When tetragonal calcium titanate (-2% uniaxial strain parallel to [110]) is calculated with GLLB-SC (remark: doubtful), the orientationally averaged effective hole mass (harmonic average) is 1.380 mₑ.
When SrAl2ZrO6 in Imm2 is calculated with PBE, the calculated density is 5.120 g/cc, the average nearest-neighbor distance is 1.977 angstrom, the cell parameter a is 5.378 angstrom, the cell parameter along the b axis is 7.524 angstrom, the unit-cell parameter c is 5.272 angstrom and the mean distance d_avg of the 5 nearest atoms from the Zr site is 2.131 angstrom.
We ran PBEsol on ordered Zr0.125Hf0.875Si in Pmmm and found that its volume per atom is 17 Å³ per atom.
When ordered Hg0.25Zn0.75S in P-4m2 (-2.4% (001) biaxial strain) is calculated with Stillinger-Weber (force field), the strain energy per atom is 5.727 meV/atom and the direction-averaged in-plane stress σip (positive for tension) is -1.737 GPa.